First-principles data

1. 4H-SiC, point defect F_C, 4H polytype, charge 0, spin 1/2, on the quasi-cubic site of C, about Cs symmetry, nucleus: C with 4 Si at 1.87 to 1.89 Å, 4.4 Å from the atom with the most spin, mean of 2 alike: r²SCAN on HSE06 geometries (remark: in a test radical the isotropic part was over 25% off the all-electron value) isotropic ¹³C hyperfine coupling constant 32.3 MHz, dipolar ¹³C hyperfine coupling constant T (A∥ = a_iso + 2T) 1.81 MHz
2. C [Fd-3m], vacancy of C next to a vacancy of C, charge 0, spin 1, about C2 symmetry, nucleus: C with 4 C at 1.54 to 1.55 Å, 4.44 Å from the atom with the most spin, mean of 2 alike: r²SCAN on HSE06 geometries (remark: the ground state is unsure; may be spin-contaminated; in a test radical the isotropic part was over 25% off the all-electron value) isotropic ¹³C hyperfine coupling constant 14.3 MHz, dipolar ¹³C hyperfine coupling constant T (A∥ = a_iso + 2T) 1.97 MHz
3. α-quartz SiO₂, P_Si–C_O center, charge +1, spin 1, about C1 symmetry, nucleus: C with 1 P at 1.71 Å and 1 Si at 1.82 Å, part of the defect and with the most spin: r²SCAN on HSE06 geometries (remark: in a test radical the isotropic part was over 25% off the all-electron value) isotropic ¹³C hyperfine coupling constant 176 MHz, dipolar ¹³C hyperfine coupling constant T (A∥ = a_iso + 2T) -38.0 MHz
4. MgO [Fm3̄m, No. 225], point defect C_O, charge +2, spin 1, about C2v symmetry, nucleus: C with 1 O at 1.39 Å and 4 Mg at 2.10 to 2.30 Å, part of the defect and with the most spin: DD-PBE0 on HSE06 geometries (remark: this charge is never the stable one) isotropic ¹³C hyperfine coupling constant 57.0 MHz, dipolar ¹³C hyperfine coupling constant T (A∥ = a_iso + 2T) -36.8 MHz, atomic spin population (Voronoi partitioning) 1.348 electrons
5. diamond cubic Si, Nᵢ–C_Si center, charge 0, spin 1/2, about C1 symmetry, nucleus: C with 4 Si at 1.91 to 2.01 Å, part of the defect, 1.91 Å from the atom with the most spin: HSE isotropic ¹³C hyperfine coupling constant 31.7 MHz, dipolar ¹³C hyperfine coupling constant T (A∥ = a_iso + 2T) 2.51 MHz, atomic spin population (Voronoi partitioning) 0.034 electrons, s-orbital spin population in the atom's PAW sphere 0.004 electrons, p contribution to the site's PAW-sphere spin magnetisation 0.009 electrons
6. beta-Si₃N₄, V_Si–C_Si center, charge 0, spin 1, about C1 symmetry, nucleus: C with 3 N at 1.28 to 1.43 Å, part of the defect, 3.46 Å from the atom with the most spin: r²SCAN on HSE06 geometries (remark: the ground state is unsure; in a test radical the isotropic part was over 25% off the all-electron value) isotropic ¹³C hyperfine coupling constant -1.65 MHz, dipolar ¹³C hyperfine coupling constant T (A∥ = a_iso + 2T) 0.27 MHz